Simulation summary

DFT-r2SCAN run on hydrogen hexacyanocobaltate(III) (space group P-31m), neutral Li in an interstitial position (Li_{i}), 32-atom cell finished: total spin moment ms of the cell = 1 Bohr magnetons, largest local spin magnetic moment μ_spin = 0.835 Bohr magnetons
DFT-r2SCAN run on USiSe (space group I4/mmm), neutral B in an interstitial position (B_{i}), 30-atom cell finished: electronic DOS in a window of about ±0.4 eV centered on the Fermi energy = 0.753 states/eV per atom, spin polarization near EF = 76.21 %, total spin moment ms of the cell = 22.8 Bohr magnetons, largest local spin magnetic moment μ_spin = 2.152 Bohr magnetons
DFT-r2SCAN run on BaSrCoWO6 (space group F-43m), neutral Sr-on-Ba antisite (SrBa), 40-atom cell (remark: not the ground state) finished: electronic DOS in a window of about ±0.4 eV centered on the Fermi energy = 0.056 states/eV per atom, spin polarization near EF = -99.56 %, total spin moment ms of the cell = 12 Bohr magnetons, largest local spin magnetic moment μ_spin = 2.662 Bohr magnetons
DFT-PBEsol run on NdZnAsO (space group P4/nmm) finished: electronic DOS in a window of about ±0.2 eV centered on the Fermi energy = 1.450 states/eV per atom, spin polarization near EF = 99.47 %, largest local spin magnetic moment μ_spin = 2.906 Bohr magnetons